reduced-density amorphous InGaZnO4 (ρ = 4.75 g cm⁻³), O atom (bonded to 2 In and 2 Zn; 2.79 Å from the defect) at an O vacancy holding one H (charge -1; as H on metal; the missing O was bonded to 2 In and 1 Ga; nearest metals Ga at 1.7 Å, In at 1.9 Å, Ga at 3.3 Å, Zn at 3.6 Å and In at 3.7 Å); r2SCAN (remark: such values missed their lab check; a learned potential made the glass; it may ionize in a larger cell; metals trap two of the electrons, and in HSE06 such forms are almost never as stable as charge +1; the sign means little, as η is near 1); electric quadrupole coupling constant C_Q of the O-17 nucleus -2.59 MHz; electric field gradient asymmetry parameter 0.95